According to DFT (r2SCAN), Sc<sub>2</sub>Hf<sub>3</sub>Si<sub>3</sub> (P6<sub>3</sub>/mcm) has a mean atomic volume of 18.4 Å^3/atom.